* Ba2Ca(PO4)2 (C2/m): DFT (r2SCAN) (remark: elastically unstable) stiffness matrix element C44 -8.2 GPa, stiffness matrix element C55 25.3 GPa, stiffness matrix element C66 19.0 GPa, stiffness matrix element C15 2.0 GPa, stiffness matrix element C25 1.1 GPa, stiffness matrix element C35 -12.2 GPa